First-principles data

Formula	Space group	Case	Theory	Cleaving energy [J m⁻²]
Ga2Se3	C2/m	sheet, 2 layers	PET-MAD-S 1.6+D3(BJ) (machine-learned potential)	0.3
Ta2WMo2S10	Cm	sheet, 1 layer	rVV10	0.5